First-principles data

The reaction Ru(dmpd)2 → C14H21Ru* + H* (by C-H scission; Ru(dmpd)2 = bis(2,4-dimethylpentadienyl)ruthenium) at a full inhibitor layer of aniline (bound by aniline → C6H6N* + ½ H2; 5.4 per nm²), less one molecule per cell, on bare Cu(111) (1.48 nm² cell) was studied in rev-vdW-DF2//r2SCAN+rVV10 (remark: not checked against measurements; a product has no bond to the surface, and might desorb), where its reaction energy to the adsorbed products, relative to the separated reactants equals 1.10 eV.

Within r2SCAN+rVV10, the reaction Ru(cymene)(chd·H)* + H2 → Ru(chd·H)(H2)* + cymene (with the co-reactant's H-H bond parted) on amorphous Ta$_2$O$_5$ with 4.7 OH/nm² after O-H* + Ru(cymene)(chd) → O-Ru(cymene)(chd·H)* (slab cell with a surface area of 1.27 nm²) (remark: not checked against measurements; one patch of a glass that a learned potential made; the slab has a lower form) is found to have a reaction energy to the adsorbed products, relative to the separated reactants of 0.02 eV, an energy of the separated products relative to the separated reactants of 1.08 eV and a by-product desorption energy of 1.06 eV.

Within rev-vdW-DF2//r2SCAN+rVV10, the reaction O-H* + Ru(C6H6)(chd) → O-Ru(chd)(C6H6·H)* (Ru(C6H6)(chd) = (benzene)(1,3-cyclohexadiene)ruthenium) on hydroxylated m-ZrO$_2$($\bar{1}$11), bridging OH coverage 4.5 nm⁻² (slab cell with a surface area of 1.33 nm²) (remark: not checked against measurements) is found to have a ΔE$_{rxn}$ (separated reactants → adsorbed products, surface annealed) of 0.33 eV.

Within optB88-vdW//r2SCAN+rVV10, the reaction C6H6N* + H2O → aniline + OH* at a full inhibitor layer of aniline (bound by aniline + OH* → C6H6N* + H2O; 3.8 per nm²) on OH-terminated disordered RuO$_2$ layer on Ru(0001) at 3.8 OH/nm², modelling native ruthenium oxide (slab cell with a surface area of 1.57 nm²) (remark: r2SCAN+rVV10 missed its lab check on layers' densities and losses; its electronic state is in doubt; one patch of a glass that a learned potential made) is found to have a reaction energy to the adsorbed products, relative to the separated reactants of 0.12 eV and an energy of the separated products relative to the separated reactants of 0.97 eV.

Within r2SCAN+rVV10, the reaction HfCl4 → HfCl3* + Cl* on H/Ge(100)-(2×1) at one H per dimer atom (slab cell with a surface area of 1.28 nm²) (remark: not checked against measurements) is found to have a reaction energy to the adsorbed products, relative to the separated reactants of 0.70 eV.

The reaction Si-H* + Si3H8 → Si-SiH2(SiH3)* + SiH4 on H–Si(110) (every top-layer Si singly H-terminated) (slab cell with a surface area of 1.25 nm²) was studied in HSE06-D3(BJ)//r2SCAN+rVV10 (remark: not checked against measurements), where its reaction energy to the adsorbed products, relative to the separated reactants equals -0.65 eV, its energy of the separated products relative to the separated reactants equals -0.40 eV and its by-product desorption energy equals 0.25 eV.

The reaction Hf(OiPr)4 → C12H27HfO4* + H* (by C-H scission; Hf(OiPr)4 = tetraisopropoxohafnium) on bare Pt(111) (1.67 nm² cell) was studied in r2SCAN+rVV10 (remark: not checked against measurements; its electronic state is in doubt), where its ΔE$_{rxn}$ (separated reactants → adsorbed products, surface annealed) equals -3.17 eV.

Within r2SCAN+rVV10, the reaction O-H* + MoCl5 → O-MoCl4* + HCl on Si$_{0.5}$Ge$_{0.5}$(100) with OH on the Si end and H on the Ge end of each dimer, placed on alternate sides of the row (slab cell with a surface area of 1.22 nm²) (remark: not checked against measurements; one random arrangement of the alloy) is found to have a reaction energy to the adsorbed products, relative to the separated reactants of -1.23 eV, an energy of the separated products relative to the separated reactants of -0.87 eV and a by-product desorption energy of 0.36 eV.

The reaction MoO2Cl2 → MoO2Cl* + Cl* at a full inhibitor layer of bis(dimethylamino)dimethylsilane (bound by SiMe2(NMe2)2 → SiC4H12N* + C2H6N*; 1.3 per nm²), less one molecule per cell, on distorted bare cubic TaN(100) surface (slab cell with a surface area of 1.54 nm²) was studied in optB88-vdW//r2SCAN+rVV10 (remark: not checked against measurements; its electronic state is in doubt; other bonds change too; the ideal slab's distortion is peculiar to this cell), where its reaction energy to the adsorbed products, relative to the separated reactants equals -6.71 eV.

The reaction HfCp(NMe2)3 → C11H22HfN3* + H* (by C-H scission; HfCp(NMe2)3 = (cyclopentadienyl)tris(dimethylamido)hafnium) at a full inhibitor layer of butyl(dimethylamino)dimethylsilane (bound by SiMe2(nBu)(NMe2) → SiC8H20N* + ½ H2; 1.9 per nm²) on clean Ru(0001) surface (slab cell with a surface area of 1.57 nm²) was studied in optB88-vdW//r2SCAN+rVV10 (remark: not checked against measurements; a product has no bond to the surface, and might desorb; the inhibitors move aside, over an unknown barrier), where its reaction energy to the adsorbed products, relative to the separated reactants equals -0.27 eV.

Within optB88-vdW//r2SCAN+rVV10, the reaction Ru(tmm)(CO)3 → Ru(tmm)(CO)2* + CO (Ru(tmm)(CO)3 = tricarbonyl(trimethylenemethane)ruthenium) at a full inhibitor layer of butylphosphonic acid (bound by BuPO3H2 → PC4H10O3* + H*; 2.8 per nm²) on wz-CoO(0001) with 5.7 bridging OH nm⁻², as a model of the native oxide on cobalt (slab cell with a surface area of 1.40 nm²) (remark: not checked against measurements; a product has no bond to the surface, and might desorb; this method nearly closes the oxide's gap) is found to have a reaction energy to the adsorbed products, relative to the separated reactants of 1.11 eV and an energy of the separated products relative to the separated reactants of 1.40 eV.

Within r2SCAN+rVV10, the reaction RuCpEt(CO)2 → Ru(C5H5)Et(CO)* + CO (RuCpEt(CO)2 = dicarbonyl(cyclopentadienyl)(ethyl)ruthenium) at a full inhibitor layer of acetic acid (bound by AcOH + OH* → C2H3O2* + H2O; 3.4 per nm²), less one molecule per cell, on amorphous SiO$_2$ surface with an OH density of 4.1 nm⁻² (slab cell with a surface area of 1.45 nm²) (remark: not checked against measurements; one patch of a glass that a learned potential made; the slab has a lower form) is found to have a reaction energy to the adsorbed products, relative to the separated reactants of 1.40 eV.

The reaction [C4H9O3P]H* + Ru(EtCp)2 → [C4H9O3P]Ru(EtCp)* + EtCpH (Ru(EtCp)2 = bis(ethylcyclopentadienyl)ruthenium) at a full inhibitor layer of butylphosphonic acid (bound by BuPO3H2 + OH* → PC4H10O3* + H2O; 3.4 per nm²) on amorphous MoO$_3$ with 4.1 OH/nm² (model of the native oxide on Mo) (slab cell with a surface area of 1.46 nm²) was studied in optB88-vdW//r2SCAN+rVV10 (remark: not checked against measurements; a structure isn't fully relaxed; may be too low, as electrons probably enter the slab's coarsely sampled conduction band; one patch of a glass that a learned potential made), where its reaction energy to the adsorbed products, relative to the separated reactants equals 0.22 eV.

The reaction Ru(EtCp)* + H2 → RuH* + EtCpH on Ru(EtCp)(NC4H4)-exposed amorphous Al$_2$O$_3$ (7.2 OH·nm⁻²) carrying O-Ru(EtCp)* from reaction with O-H*, with pyrrole released (slab cell with a surface area of 1.11 nm²) was studied in r2SCAN+rVV10 (remark: not checked against measurements; one patch of a glass that a learned potential made; the precursor's own reaction is doubtful; the reference surface relaxed to a lower form; the slab has a lower form), where its energy of the separated products relative to the separated reactants equals 3.81 eV and its ΔE, separated reactants → separated products, annealed surface equals 3.06 eV.

The reaction [C8H17O3P]H* + Ru(EtCp)2 → [C8H17O3P]Ru(EtCp)* + EtCpH (Ru(EtCp)2 = bis(ethylcyclopentadienyl)ruthenium) at a full inhibitor layer of octylphosphonic acid (bound by OctPO3H2 + NH2* → PC8H18O3* + NH3; 4.3 per nm²), less one molecule per cell, on amorphous Si3N4 with 4.3 NH2 and 4.3 NH per nm² (1.16 nm² cell) was studied in HSE06-D3(BJ)//r2SCAN+rVV10 (remark: not checked against measurements; its edge-sharing tetrahedra may be unusually reactive; one patch of a glass that a learned potential made; the reference layer relaxed to a lower form; the slab has a lower form), where its reaction energy to the adsorbed products, relative to the separated reactants equals 1.35 eV.

The reaction Hf(MeCp)2Me2 → C14H19Hf* + H* (by C-H scission; Hf(MeCp)2Me2 = dimethylbis(methylcyclopentadienyl)hafnium) on bare Co(0001) (1.47 nm² cell) was studied in r2SCAN+rVV10 (remark: not checked against measurements), where its ΔE$_{rxn}$ (separated reactants → adsorbed products, surface annealed) equals -1.96 eV.